Formula	Case	Functional	Remark	Doping reaction energy (reactant: rutile TiO2, by-product: monoclinic HfO2) [eV per Ti]
substrate-free Hf0.5Zr0.5O2 film with a thickness of 6 cation layers, cut parallel to the (001) plane of the polar Pca21 crystal	polar axis c, Hf and Zr in alternate planes, 1×2 cell, with 2 × (OH⁻ added on the positive face and H⁺ added on the negative face), doped with 1 Ti for Hf per 53 Å² cell, dopants in the outermost cation layer at the polarization's negative face	r2SCAN on r2SCAN+rVV10 geometries	not checked against measurements	-0.392